Ag$_2$CdGeSe$_3$Te (#8) by r2SCAN+SOC (remark: doubtful: it includes the strain energy of another functional's geometry) → enthalpy of mixing ΔH$_{mix}$ from the I$\bar{4}$2m end members Ag$_2$CdGeTe$_4$ and Ag$_2$CdGeSe$_4$ 6.415 meV/atom
Ag$_2$CdGeSe$_2$Te$_2$ (#5) by HSE06 (remark: doubtful: it includes the strain energy of another functional's geometry) → enthalpy of mixing ΔH$_{mix}$ from the I$\bar{4}$2m end members Ag$_2$CdGeTe$_4$ and Ag$_2$CdGeSe$_4$ 6.647 meV/atom